First-principles data

An O atom (bonded to 4 In; 3.81 Å from the defect) at an O vacancy (charge 0; the missing O was bonded to 1 In, 1 Ga and 2 Zn; nearest metals Ga at 1.6 Å, Zn at 1.9 Å, Zn at 2.5 Å, In at 2.5 Å and Ga at 3.5 Å) in a-InGaZnO4 cooled at a rate of 3 × 10¹² K/s was studied in HSE06 on r2SCAN geometries (remark: such values missed their lab check; a learned potential made the glass), where its ¹⁷O NMR quadrupolar coupling parameter C_Q equals 2.10 MHz.